Calculated properties

the reaction HCOOH* + F* → HCOO* + HF* on Rh(111) precovered with 9.9 F per nm², 1.01 nm² cell by r2SCAN+rVV10//rev-vdW-DF2 (remark: the same calculation in rev-vdW-DF2 missed its lab check on clean surfaces' barriers; only an estimate, as no saddle converged; the slab's lower magnetic state isn't used; the clean surface's value is doubtful; it binds differently on the clean surface) => coverage-induced shift of the transition-state energy from its clean-surface value, both relative to the gas phase 0.80 eV
the reaction AlH3(N(CH3)3)* → AlH3* + N(CH3)3* on Ru(0001) precovered with 1.3 hfac per nm², 1.59 nm² cell, hfac: hexafluoroacetylacetonate by rev-vdW-DF2 (remark: this method missed its lab check on clean surfaces' barriers; the clean surface's value is doubtful; the clean surface's cell may differ in width) => coverage-induced shift of the transition-state energy from its clean-surface value, both relative to the gas phase 0.06 eV